DFT results

PBEsol run on In2Sc2GaAlN6 (Cm) finished: In2Ga3AlN6–In2Sc3AlN6 mixing energy (Cm endmembers as reference) = 11.55 meV/atom